Simulation summary

| formula | symmetry | functional | average distance between Hf and its 10 nearest neighbours [Å] |
|---|---|---|---|
| hafnium titanium vanadium silicide Hf2TiVSi8 | Cm | GGA-PBEsol | 2.718 |
| HfZrGe2Si2 | F222 | GGA-PBEsol | 2.839 |
| hafnium tantalum silicide HfTaSi4 | C2/m | r2SCAN meta-GGA | 2.753 |